DFT results

Task: estimate the rev-vdW-DF2 result for 3-atom Sn cluster on H-covered Si(100)-(2×1), each dimer atom bearing one H (best structure from the search, no reaction with the substrate) (remark: the same calculation in r2SCAN+rVV10 missed its lab check; the intact adatom is only metastable; rests on an intact structure that is metastable against reacting with the surface; the heaped form may be barely stable, or a saddle).
Answer: energy gain per atom on clustering of isolated adatoms (positive if clustering is favourable) 1.04 eV and single-atom removal energy, referenced to an isolated adatom on the surface 1.49 eV

Q: What does DFT-PBEsol give for Fe_4 adsorbed on pristine β-Si<sub>3</sub>N<sub>4</sub>(0001) (best structure from the search, no reaction with the substrate) (remark: the same calculation in r2SCAN+rVV10 missed its lab check; an atom lies within the surface; the surface is metastable, as it has a lower form)?
A: The energy gain per atom on clustering of isolated adatoms (positive if clustering is favourable) is 0.03 eV, the E<sub>form</sub> per atom (vs. bulk metal) is 0.48 eV, the cluster binding energy per atom with respect to atoms in vacuum (> 0 if bound) is 5.18 eV and the reaction energy for dissociation into adsorbed fragments of 2 and 2 atoms is 0.62 eV.